First-principles data

fluorite-type cobalt disilicide (space group Fm-3m), N<sub>i</sub> (q = 0), 24-atom simulation cell
functional: PBE
density of states N(E) averaged over approximately E<sub>F</sub> ± 0.4 eV: 0.311 states/eV per atom

HfTiO4 (space group P2/c), (001) surface, 5.1 Å film
functional: PBE
conduction band minimum below the vacuum level: 3.27 eV

RbNaF2 (space group P4/mmm), (110) surface, 10.6 Å film
functional: r²SCAN
ionization potential: 5.80 eV

Pt<sub>2</sub>GeSi (space group Pmn2<sub>1</sub>), (100) face, 5.4 Å thick film
functional: RPBE
work function: 4.62 eV

MoSSe, V<sub>S</sub> (q = 0) in a sheet, 36-atom simulation cell
functional: PBEsol
remark: doubtful
ionization potential: 5.12 eV

PdAu (space group P4/nmm), Cd<sub>Pd</sub>, 1/16 substitution
functional: PBE
remark: doubtful
substitution energy: -1.02 eV

arsenic triselenide (space group C2/m), V<sub>Se</sub> (q = 0) (site 1 of 3), 30-atom supercell, As-rich conditions
functional: SevenNet-l3i5+D3(BJ) (machine-learned potential)
formation energy E<sub>f</sub>: 1.10 eV

beta-lithium sulfate, (001) face, 7.9 Å thick film
functional: PBEsol
conduction band minimum below the vacuum level: 1.18 eV

tantalum nitride (space group P6<sub>3</sub>/mmc), (10-10) face, 7.5 Å thick film
functional: r2SCAN+rVV10
work function: 4.48 eV
lab value: TaN (phase not stated): work function 4.3 eV (film, approximate, gate metal)

NbCu (space group P6<sub>3</sub>/mmc), (10-10) face, 13.8 Å thick film
functional: PBEsol
mean NN distance: 2.398 Å
distance between the top and bottom atomic planes of the slab: 11.28 Å
shortest interatomic contact: 2.225 Å

monoclinic ZrO2 (space group P21/c), (001) surface, 7.8 Å film
functional: revPBE
ionization potential: 6.98 eV

SiGe<sub>2</sub>C (space group P-4m2), In<sub>Si</sub>, 1/8 substitution
functional: PBE+D3
remark: doubtful: it includes the strain energy of another functional's geometry
substitution energy: 1.51 eV

In<sub>2</sub>Ga<sub>3</sub>AlN<sub>6</sub> (space group P3m1), V<sub>N</sub> (q = 0) (site 1 of 6), 48-atom simulation cell
functional: PBEsol
mean radial displacement of the defect's first coordination shell (positive outward): -0.045 Å
maximum host-atom displacement: 0.288 Å

Ga<sub>2</sub>AlAs<sub>3</sub> (space group Imm2), (010) face, 6.1 Å thick film
functional: PBE+D3
remark: doubtful: it includes the strain energy of another functional's geometry
surface energy σ: 0.78 J/m²

rhombohedral germanium selenide, ultrathin sheet, thickness of 3 layers
functional: rev-vdW-DF2
cleavage energy E<sub>cl</sub>: 0.90 J/m²

zirconium nitride chloride (space group R-3m), ultrathin sheet, 1 layer thick
functional: r²SCAN
harmonic average of the effective mass of holes over crystal directions: 2.196 mₑ